Computed values

compound, method, remark, result
hexagonal CdSe(10-10) with a hexagonal Y5Ge3(0001) overlayer, r²SCAN+rVV10 with HSE06 band edges, this method failed a lab check: a barrier's change between two metals on one substrate, electron barrier -0.448 eV; hole barrier 1.90 eV
1L-PtSeTe/1L-WTe2, r²SCAN+rVV10 with HSE06 band edges, this method failed a lab check: barrier for holes, hole barrier from the lower sheet into the upper 0.0300 eV
Pnma YAlO3(001) on R-3m NaN3(01-12), r²SCAN+rVV10 with HSE06 band edges, -, valence offset (film less substrate) -0.215 eV; conduction offset (film less substrate) 1.91 eV
"cubic Co2FeGa(100) with a cubic Fe(100) overlayer, lattice match 3", r²SCAN+rVV10, -, shortest distance across 2.50 Å